YAl2 [Fd-3m], +1% biaxial strain in the (001) plane, other dimensions held
functional: PET-MAD-S 1.6 (machine-learned potential)
strain energy: 2.270 meV/atom
half-trace of the in-plane stress tensor (compression negative): 1.782 GPa

Ga3AlP4 [Amm2], +2% biaxial strain in the (001) plane
functional: PW91
hole effective mass (harmonic mean over directions): 0.212 m_e
strain energy: 6.781 meV/atom
half-trace of the in-plane stress tensor (compression negative): 2.493 GPa

Sr2ZrO4 [Pbam, orthorhombic], (010) in-plane biaxial strain of -0.5%
functional: PBE
hole effective mass (harmonic mean over directions): 1.422 m_e
strain energy: 0.516 meV/atom
half-trace of the in-plane stress tensor (compression negative): -0.926 GPa

Ta2W [Fmmm, orthorhombic]
functional: EAM (force field)
V/N: 17 Å^3/atom